First-principles data

In4TeSeS2, sheet by DFT (PBEsol) (remark: doubtful) → electron affinity χ 4.58 eV
ordered ZrSe$_{1.5}$S$_{1.5}$, 2D sheet by DFT (PBE) (remark: doubtful) → electron affinity χ 5.18 eV
ordered GeSe$_{0.5}$Te$_{0.5}$, 2D sheet by DFT-LDA → electron affinity χ 3.99 eV
ZnO (zinc oxide), 2D sheet by HSE06 hybrid DFT → electron affinity χ 3.20 eV
PtS2, sheet, +2% biaxial strain in its plane by DFT (PBEsol) → electron affinity χ 4.69 eV
PbSe (lead selenide), 2D sheet, +2% biaxial strain in its plane by DFT-LDA → electron affinity χ 3.66 eV
ordered AlSe$_{0.5}$S$_{0.5}$, 2D sheet, +2% biaxial strain in its plane by r2SCAN meta-GGA → electron affinity χ 3.87 eV
ZnSnBr6, sheet, +2% biaxial strain in its plane by r2SCAN meta-GGA → electron affinity χ 5.04 eV
GeSb$_2$Te$_4$ (GST124), 2D sheet, +0.5% uniaxial strain in its plane, at right angles to a shortest lattice vector by HSE06@PBE (remark: doubtful) → electron affinity χ 4.06 eV
ScSbSeTe$_2$, 2D sheet by DFT (PBEsol) (remark: doubtful) → electron affinity χ 4.02 eV
HfSSe, 2D sheet, -1.6% uniaxial strain along a shortest lattice vector by DFT-LDA → electron affinity χ 5.34 eV
W2S3Se, sheet, +1% uniaxial strain along a shortest lattice vector by PBE0@PBE (remark: doubtful) → electron affinity χ 2.89 eV
ordered Sn$_{0.5}$Ge$_{0.5}$O, 2D sheet by PBE0@PBE (remark: doubtful) → electron affinity χ 2.61 eV
Bi3SbS3Te3, sheet, -2% biaxial strain in its plane by PBE+D3 (remark: doubtful) → electron affinity χ 4.37 eV
WMoS$_3$Se, 2D sheet by DFT (PBEsol) (remark: doubtful) → electron affinity χ 4.10 eV
copper gallium bromide CuGaBr$_4$, 2D sheet, +2% biaxial strain in its plane by optB88-vdW → electron affinity χ 5.21 eV
BiSbTe$_3$, 2D sheet, +1.5% biaxial strain in its plane by PBE+D3 (remark: doubtful) → electron affinity χ 3.84 eV
GaN (gallium nitride), 2D sheet by DFT (PBEsol) → electron affinity χ 3.05 eV
SnSe$_2$ (tin diselenide), 2D sheet, +2% biaxial strain in its plane by HSE06@PBE → electron affinity χ 5.21 eV
Zr3Cl4F2, sheet, +0.75% uniaxial strain in its plane, at right angles to a shortest lattice vector by DFT (PBEsol) → electron affinity χ 2.92 eV
HgGeBr$_6$, 2D sheet by HSE06@PBE → electron affinity χ 5.13 eV
ordered Ge$_{0.5}$Sn$_{0.5}$I$_2$, 2D sheet, -1.5% biaxial strain in its plane by PBE+D3(BJ) → electron affinity χ 3.81 eV
ScInSe3, sheet by HSE06 hybrid DFT (remark: doubtful) → electron affinity χ 3.82 eV
Bi2Te3, sheet by r²SCAN+D3(BJ) → electron affinity χ 4.32 eV